Computed values

MgZnO2 [P3m1], P3m1 order with 17% unlike pairs
functional: DFT (PBEsol)
energy relative to the P3m1 ordering with 33% unlike pairs: 2.454 meV atom⁻¹

hexagonal MgZn₂O₃ [P6₃mc, hexagonal]
functional: SevenNet-l3i5 (machine-learned potential)
energy relative to the P3m1 ordering with 33% unlike pairs: 0.004 meV atom⁻¹

trigonal ordered Ga₀.₅Al₀.₅N [P3m1, trigonal], 17% unlike-species pairs, P3m1 ordering
functional: DFT-LDA
energy relative to the P3m1 ordering with 33% unlike pairs: -0.269 meV atom⁻¹